Calculated properties

With PBE, we obtain for CsInTi₂O₆ [P4/mmm, no. 123] an average electron effective mass of 0.33 m_0.
With PBE, we obtain for YGaAlN₃ [P2₁, no. 4] (+0.8% uniaxial strain along [010]) an average electron effective mass of 0.73 m_0.
Calculations on ordered Si₀.₅Ge₀.₅ [Cm, no. 8] (-1.2% uniaxial strain along [010]) with LDA yield an average electron effective mass of 0.25 m_0.
Calculations on fluorite TiO₂ with rSCAN yield an average electron effective mass of 0.82 m_0. Experiment gives TiO2 (anatase, I41/amd) an electron mass of 1 m_e (single crystal).